First-principles data

| crystal | space group | method | result |
|---|---|---|---|
| tetragonal Ca2Ir3PdAs4 | P-4m2, #115 | r²SCAN | per-atom electron population of the occupied Ir(5d) states 8.0; iridium 5d band centre (filled states only, Fermi level at zero) -3.17 eV; per-atom electron population of the occupied Pd(4d) states 9.2; palladium 4d band centre (filled states only, Fermi level at zero) -3.60 eV; per-atom electron population of the occupied As(4s) states 1.6; arsenic 4s band centre (filled states only, Fermi level at zero) -12.21 eV |
| rhombohedral Zr3Ru4Ga | R-3m, #166 | r²SCAN | formation energy from the elements -0.68 eV atom⁻¹ |
| Sc3Cu4Zn2 | C2/m | r²SCAN | σ_abs/V for a small spherical nanoparticle in water at λ = 400–700 nm 25 μm²/μm³; σ_abs/V for a small spherical nanoparticle in water at λ = 700–1350 nm 5.3 μm²/μm³ |
| monoclinic Cs2Hg2UBr6 | C2/m, #12 | r2SCAN+rVV10 | cesium electric field gradient (Vzz) -2.74 ×10²¹ V/m²; Cs-site field-gradient asymmetry parameter 0.69; modulus of the cesium nuclear quadrupole coupling e²Qq/h 0.227 MHz; highest Cs NQR frequency 0.046 MHz |
| monoclinic Ca4PbS5 | C2/m, #12 | r²SCAN | me* 0.53 m_e |
| CsSmZnTe3 | Cmcm | r2SCAN+rVV10 | bulk elastic modulus 22 GPa |
| orthorhombic Hf2Zr3Rh | Cmmm, #65 | r²SCAN | PDOS(EF) of hafnium 5d orbitals per eV per atom of Hf 0.85; PDOS(EF) of zirconium 4d orbitals per eV per atom of Zr 1.07; PDOS(EF) of rhodium 4d orbitals per eV per atom of Rh 0.36 |
| triclinic C10H14CdN4O4 | P-1, #2 | r2SCAN+rVV10 | electron mass 4° off the a-axis 2.3 m_e; me* at 17° from b 5.7 m_e; electron effective mass at 7° from c* 20 m_e |